First-principles data

r2SCAN+rVV10 with HSE06 band edges gives substitutional Fe on the Zn site (FeZn) in MgZnSe$_{2}$ (No. 115) (an ordered alloy) (remark: this method missed its lab check) a highest stable charge state of 1 e and a lowest stable net charge of 0.00 e.
DFT-HSE06 predicts that substitutional Bi on the Cd site (BiCd) in wurtzite cadmium sulphide (No. 186) (remark: a further charge may be stable) has a highest stable charge state of 1 e and a lowest stable net charge of 0.00 e.
DD-RSH-CAM gives substitutional Fe on the Ga site (FeGa) in Ga$_{3}$AlP$_{4}$ (No. 215) (an ordered alloy) (remark: this method missed its lab check) a highest stable charge state of 0.00 e and a lowest stable net charge of -1 e.
DD-RSH-CAM gives an interstitial H atom ($\mathrm{H_{i}}$) in Zn$_{4}$SeS$_{3}$ (No. 215) (an ordered alloy) (remark: a lower state may be missing; this method missed its lab check) a highest stable charge state of 1 e and a lowest stable net charge of -1 e.